First-principles data

r2SCAN+U predicts that beta′-LiNiPO4 has a mean Li extraction potential from full to zero Li content of 5.06 V. r2SCAN+D4 predicts that SeO2Cl2 (P21/c) has a net magnetic moment μ of 0.0 μ_B/atom. HSE06 predicts that Rb2NaLuF6 (Fm-3m) has a computed electronic band gap of 8.8 eV. HSE06+D3 predicts that Cs5(O2)F5 (Cmmm) has a mean atomic volume of 26 Å3/atom. r2SCAN+rVV10 predicts that ordered Sn0.5Ge0.5F4 (No. 65) has a calculated density of 4.83 g/cm^3, an energy above the convex hull of competing phases of 6 meV per atom and an energy of cohesion of 4.08 eV/atom. r2SCAN+rVV10 gives Bi2Si2O5 (No. 5) a formation enthalpy of -2.1 eV/atom. r2SCAN gives antiperovskite Fe2Ni2N (No. 123) a net magnetic moment μ of 1.4 μ_B/atom. r2SCAN+rVV10 gives PbAu2S2 (No. 15) a mean atomic volume of 24 Å3/atom. DD-RSH-CAM with spin-orbit coupling gives Al3PSe3 (No. 9) a computed bandgap difference (lowest direct − fundamental, DD-RSH-CAM) of 0.00 eV. r2SCAN predicts that TiH (No. 111) has a net magnetic moment μ of 0.0 μ_B/atom. r2SCAN predicts that Sc3MgAu2In3 (P-62m) (no spin) has a mean atomic volume of 21 Å3/atom. PBE0 gives CaPbF4 (No. 141) a net magnetic moment μ of 0.0 μ_B/atom. r2SCAN+rVV10 predicts that CsTi2O3N (No. 2) has a mean atomic volume of 16 Å3/atom. HSE06+D3 predicts that TiOI2 (No. 44) has a formation enthalpy of -1.6 eV/atom. r2SCAN gives IrP3H6 (No. 155) a net magnetic moment μ of 0.0 μ_B/atom. r2SCAN predicts that KBF4 (No. 160) has a net magnetic moment μ of 0.0 μ_B/atom. r2SCAN gives BaTiS3 (R-3m) a net magnetic moment μ of 0.0 μ_B/atom. r2SCAN predicts that MgMnV2O6 (No. 1) has a formation enthalpy of -2.6 eV/atom. LDA gives Sr3Ta5O15 (No. 123) (compare: mixture) a LDA equilibrium volume of 13.22 Å3/atom and a LDA formation energy of -3.341 eV/atom. HSE06 gives Te11Cl2 (C2) a computed electronic band gap of 1.1 eV. r2SCAN predicts that AuSi2P3 (No. 44) has a calculated density of 5.01 g/cm^3, an energy above the convex hull of competing phases of 22 meV per atom, an energy of cohesion of 4.00 eV/atom and a N(E_F) of 0.10 per eV per atom. r2SCAN gives CsFe(CO3)2 (No. 122) a mean atomic volume of 16 Å3/atom. r2SCAN predicts that BaMgZnAs2 (I-4m2) has a calculated density of 5.15 g/cm^3, an energy above the convex hull of competing phases of 16 meV per atom and an energy of cohesion of 3.17 eV/atom. r2SCAN gives SrTcAsF (No. 129) (remark: the magnetic order is undecided) a net magnetic moment μ of 0.2 μ_B/atom.